crystal & symmetry & functional & remark & calculated band gap [eV] \\
\hline
HgSnS & P2$_1$/m & r2SCANh+SOC & - & 0.00 \\
Hg4Zn2S3Se3 & P3m1 & LAK & doubtful: so small a gap may close between the k-points & 0.08 \\